{"formula": "reaction Rh(CH2CHCHCH2)(Cp)* → Rh(CH2CHCHCH2)* + (Cp)* on Rh(111) precovered with 5.7 NH per nm²", "case": "1.57 nm² surface supercell", "xc": "rev-vdW-DF2", "length of the breaking Rh-C bond in the transition state [Å]": 2.27, "modulus of the imaginary harmonic frequency of the transition structure on a rigid slab [cm^-1]": 95, "q_Bader(ads) at the TS [e]": -0.21, "ZPE correction to the forward barrier [eV]": -0.02}